Computed values

Q: What does GGA-PBE give for Mg3ZnSe4 in P-43m?
A: The incompressibility is 48 GPa.

Task: estimate the r2SCAN meta-GGA result for an AgZn2(10-10) slab in P63/mmc (13.1 Å slab) (remark: doubtful).
Answer: density of states within about 0.2 eV of the Fermi energy 0.321 states/eV per atom

Q: What does GGA-PBEsol give for a MgZnO2(11-20) slab in P-6m2 (7.0 Å slab)?
A: The CBM depth below vacuum is 3.52 eV.

Q: What does GGA-PBEsol give for the (110) surface of double perovskite LiBa2ReO6 in Fm-3m (11.4 Å film)?
A: The surface energy γ is 0.64 J/m^2.

Experimentally, Co (phase not stated) has a mean surface energy of 2.282 J/m² (high temperature, printed temperature unit doubtful).
Q: What does GGA-PBEsol give for a dhcp Co(0001) slab (13.9 Å slab)?
A: The surface energy γ is 2.46 J/m^2.

Q: What does GGA-PBEsol give for a Ba2S3(110) slab in I41md (6.2 Å slab)?
A: The CBM depth below vacuum is 2.38 eV.

Task: estimate the GGA-PBEsol result for a thin film exposing the (100) face of FeAs2 (~10 Å thick, outermost As replaced by Bi).
Answer: E_vac − EF 4.15 eV

Q: What does rVV10 give for neutral S on the Pt site (SPt) (site 3 of 3) in SnPt3S4Se4 in P2/m (24-atom supercell, referenced to the pure elements)?
A: The formation energy E_f is 2.41 eV.

Task: estimate the DFT-LDA result for Sc2Ge2SeS4 in P3m1.
Answer: effective mass of electrons 0.32 m₀

Task: estimate the GGA-PBEsol result for a MoCrC2(10-10) slab in P-3m1 (7.3 Å slab) (remark: doubtful).
Answer: surface energy γ 2.47 J/m^2

Task: estimate the HSEsol result for ScInGaN3 in P3m1.
Answer: calculated widest band gap in the vicinity of the Fermi level 2.818 eV and calculated E_gap (HOMO-LUMO) 2.818 eV

Q: What does DFT-LDA give for the (10-10) surface of AgCu2 in P-3m1 (9.3 Å film)?
A: The E_vac − EF is 4.91 eV.